Simulation summary

Formula; Symmetry; Case; Method; Result; experiment
TaRhCu2Ni2; No. 44; -; r2SCAN; "near-Fermi-level density of states (DOS, window half-width ≈ 0.2 eV) 0.636 states/eV per atom; G_Hill 105.1 GPa; VRH-averaged elastic modulus E 274.6 GPa; Poisson's ratio (Voigt–Reuss–Hill average) 0.306; longitudinal wave speed cL in a polycrystal 5.608 km/s; aggregate shear-wave velocity VS 2.966 km/s"; -
Ba2ZrTaO6; No. 225; -; HSEsol+SOC; near-Fermi-level density of states (DOS, window half-width ≈ 0.2 eV) 0.172 states/eV per atom; -
TiFeO3; No. 166; with the lattice vectors of TiRuO3; PBEsol+U; "near-Fermi-level density of states (DOS, window half-width ≈ 0.2 eV) 1.090 states/eV per atom; spin polarisation near the Fermi level 13.83 %; maximum spin magnetic moment on a single atom 3.914 μ_B"; unstrained TiFeO3 (R-3): ordered moment = 4 μB (for Fe, approximate, neutron diffraction)
CoAgRu6; No. 10; with the lattice vectors of CoAgCu6; HSE06; "near-Fermi-level density of states (DOS, window half-width ≈ 0.2 eV) 0.618 states/eV per atom; spin polarisation near the Fermi level -3.42 %; maximum spin magnetic moment on a single atom 2.272 μ_B"; -